1. orthorhombic Ti₅MnIr₆ (Immm, orthorhombic): PBEsol+DMFT largest screened d-shell local moment in the paramagnetic phase 2.139 Bohr magnetons, maximum instantaneous local moment of a d shell 2.789 Bohr magnetons
2. orthorhombic PtGe₂ (platinum digermanide) (Pnnm, orthorhombic), Ag replacing Pt (Ag_{Pt}), 1 out of 8: GGA-PBEsol near-Fermi-level density of states (DOS, window half-width ≈ 0.4 eV) 0.341 states/eV per atom
3. In6N5As (P3m1), neutral In vacancy (site 2 of 6), 36-atom cell, from the pure elements: GGA-PBEsol (remark: doubtful: two programs disagree under PBEsol) defect formation enthalpy ΔH_f -0.4 eV
4. EuCl2 (Pnma): GGA-PBEsol maximum local spin moment 6.881 Bohr magnetons